Calculated properties

Compound; Symmetry; Method; Real part of the relative permittivity at 633 nm; Imaginary part of the relative permittivity at 633 nm
Sn6NiMgSr2; P-3m1; r2SCAN; -9.0; 22
Pd2MgLaSi2; P-3m1; r2SCAN; -1.9; 7.4
SnHf3B; Cmcm; r2SCAN; 5.4; 18
Y4PNSe2; P2/m; r2SCAN; 1.8; 3.5
Pt2Ir2Rh; C2/m; r2SCAN; -29; 32
RuZrSc4; P4/mmm; r2SCAN; -2.0; 13
InAuCa; P-6m2; r2SCAN; -15; 13
Mg5Rh6Ga; Immm; r2SCAN; -4.5; 13
InZn6La2; P-3m1; r2SCAN; -8.3; 21
Cu5Sc4Y; P4/mmm; r2SCAN; -2.3; 7.6
AlGa2Mg8; Immm; r2SCAN; -27; 41
Mg4La; I4/m; r2SCAN; -14; 25